According to GGA-PBEsol, substitutional molybdenum on the aluminum site in L12 scandium trialuminide (Pm$\bar{3}$m) (remark: not checked against measurements) has a lowest principal value of the elastic dipole (positive if it expands the crystal) of -0.2 eV, a middle principal value of the elastic dipole (positive if it expands the crystal) of -0.2 eV and a highest principal value of the elastic dipole (positive if it expands the crystal) of 4.0 eV.